Within LAK on r²SCAN geometries, an O atom (bonded to 1 Ga and 2 Zn at 1.83 to 1.95 Å) in amorphous Ga-Zn oxide (Ga:Zn = 1:1) (defect-free, quenched sample 3) (remark: such values missed their lab check; a learned potential made the glass) is found to have a C_Q(¹⁷O) of 5.37 MHz.
An ordered monolayer of the alcohol C18H38O (R-OH → RO* + H*, R = octadecyl, H* on a surface anion) on adsorbate-free rutile-type SnO2(110) (2.33 × 10¹⁴ molecules/cm², 1 per cell) was studied in rev-vdW-DF2 (remark: this kind of calculation missed its lab check; sensitive to the slab's thickness; such tilts were far too large), where its θ_tilt of the chains (vs surface normal) equals 66 °.
Within r²SCAN+rVV10, wurtzite Zn0.67Mg0.33O with 16.7% Ca on the cation sublattice (σ = 0, single SQS configuration, Zn24Mg16Ca8O48) is found to have a mean q_B(Zn) of 1.26 e, a mean q_B(Mg) of 1.73 e, a mean q_B(Ca) of 1.52 e and a mean q_B(O) of -1.46 e.
An ordered monolayer of the carboxylic acid C19H38O2 (R-COOH → RCOO* + ½ H2, R = octadecyl) on bare RuAl(110) (3.99 molecules per nm², 1 per cell) was studied in optB88-vdW on rev-vdW-DF2 geometries (remark: not checked against measurements; r2SCAN+rVV10's magnetism here may be an artefact), where its ΔE_rxn per molecule (vs uncoated surface + gas, negative if favourable) equals -3.55 eV.
The point defect N_B in c-boron nitride (charge state 0, C_3v symmetry) was studied in RPBE at r²SCAN's lattice, where its mean separation of the defect's nitrogen atom from 3 neighbouring nitrogen atoms equals 1.441 Å.
A Ga atom (bonded to 4 O; 3.27 Å from the defect) at an O vacancy with one H 2.2 Å away (charge -1; as H on metal; the missing O was bonded to 1 Ga and 2 Zn; the metals nearest to the vacant site are Zn at 1.6 Å, Ga at 1.7 Å, Zn at 1.7 Å, Zn at 2.7 Å and Zn at 3.3 Å) in amorphous InGaZnO4 was studied in HSE06 on r²SCAN geometries (remark: such values missed their lab check; a learned potential made the glass; it may ionize in a larger cell; metals trap two of the electrons, and in HSE06 such forms are almost never as stable as charge +1), where its C_Q(⁷¹Ga) equals 16.3 MHz.
Within LAK on r²SCAN geometries, an O atom (bonded to 4 In at 2.10 to 2.34 Å) (the lower in coupling of 2 such) in amorphous In2O3 (defect-free, quenched sample 6) (remark: such values missed their lab check; a learned potential made the glass) is found to have a C_Q(¹⁷O) of -1.35 MHz.
The band of the symmetric B-H stretch of BH2 bonded to B (one mode per cell) at the reacting site after the step Si-H* + B2H6 → Si-B2H5* + H2 on H-saturated Si(100)-2×1 (two H per dimer, one on each Si) (1.2 nm² supercell) was studied in r²SCAN+rVV10 (remark: the product may have lower forms), where its average length of the stretching bonds equals 1.190 Å and its Cartesian force constant of the bonded pair projected onto the bond axis equals 22.1 eV/Å².
The band of the symmetric N-C stretch of CH3 bonded to N (4 modes per cell) at the reacting site after the step Ti(NMe2)4 → Ti(NMe2)3* + NMe2* on clean Ir(111) (1.0 nm² supercell) was studied in rev-vdW-DF2 (remark: such values missed their lab check in r2SCAN+rVV10; the product may have lower forms), where its intensity-weighted ⟨ν̃_harm⟩ equals 927 cm⁻¹.
Within r²SCAN, Na on Ca's site next to interstitial F in CaF2 (Fm-3m) (charge 0, Cs symmetry) (remark: the structure may be metastable in r2SCAN; the structure changed as it relaxed) is found to have a shortest F–F bond length at the defect (72-site supercell, single k-point) of 1.687 Å, an average Na–F bond length (3 bonds of the defect Na, 72-site supercell, single k-point) of 2.201 Å and a net spin magnetic moment of 0 μB.
Within HSE06 on r²SCAN geometries, a Ga atom (bonded to 5 O; 2.38 Å from the defect) at interstitial H (charge -1; as a hydroxyl; nearest metals Ga at 2.4 Å, Ga at 2.5 Å, In at 2.6 Å, In at 2.9 Å and Ga at 3.3 Å) in non-crystalline In–Ga–Zn oxide with [In]:[Ga]:[Zn] = 3:2:1 (remark: such values missed their lab check; a learned potential made the glass; metals trap two of the electrons, and in HSE06 such forms are almost never as stable as charge +1; the sign means little, as η is near 1) is found to have a C_Q(⁷¹Ga) of -23.1 MHz.
a 6-atom Bi cluster on monolayer MoSe2 (unreacted with the surface) was studied in r²SCAN+rVV10 (remark: this method missed its lab check; the flat form isn't level), where its E(heaped or upright) − E(flat-lying) equals -2.07 eV.
Within r²SCAN, an O atom (bonded to 3 Ga; 3.70 Å from the defect) at an O vacancy (charge +2; the missing O was bonded to 3 Ga; nearest metals Ga at 1.9 Å, Ga at 2.1 Å, Ga at 2.4 Å, Ga at 3.5 Å and Ga at 3.5 Å) in amorphous Ga2O3 (remark: not checked against measurements; a learned potential made the glass; without the cell's charged background, about 0.2 eV higher per unit of positive charge; with the core hole its sign may differ) is found to have an O 1s binding energy shift in the initial-state approximation, relative to the O mean in the pristine film of 0.12 eV and an initial-state oxygen 1s core-electron binding energy minus that of the same atom without the defect of 0.11 eV.
Within r²SCAN+rVV10, the reaction MgCl* + F* + HCl(g) → MgCl2* + HF(g) at a top Mg atom (originally bonded to 3 O and 3 F) on fluorinated MgO(111), with 13.1 F per nm² (surface unit cell of 1.22 nm²) (remark: not checked against measurements; a state may be metastable) is found to have a reaction energy of the ligand's uptake of 0.87 eV.
Within rev-vdW-DF2, the band of the Si-O stretch of OH bonded to Si (mixed with the bend of OH bonded to Si; motion of the slab's own bonds; the higher in wavenumber of 2 such; one mode per cell) at the reacting site before the step O-H* + O-SiH3* → (O)2SiH2* + H2 (earlier: SiH3(NiPr2) binds at O-H and loses NiPr2 as HNiPr2) on amorphous SiO2 with 4.1 OH per nm² (1.5 nm² cell) (remark: such values missed their lab check in r2SCAN+rVV10; one small patch, and a learned potential made the glass) is found to have a harmonic vibrational frequency of 1033 cm⁻¹.
A Zn atom (bonded to 4 O; 3.31 Å from the defect) at an O vacancy with one H 2.9 Å away (charge -1; as H on metal; the missing O was bonded to 4 Zn; the metals nearest to the vacant site are Zn at 1.5 Å, Zn at 1.6 Å, Zn at 1.8 Å, Zn at 2.3 Å and Zn at 3.2 Å) in a-In-Zn-O (cation ratio In:Zn = 1:2) was studied in HSE06 on r²SCAN geometries (remark: such values missed their lab check; a learned potential made the glass; it may ionize in a larger cell; metals trap two of the electrons, and in HSE06 such forms are almost never as stable as charge +1), where its ⁶⁷Zn quadrupole coupling constant (C_Q) equals 23.3 MHz.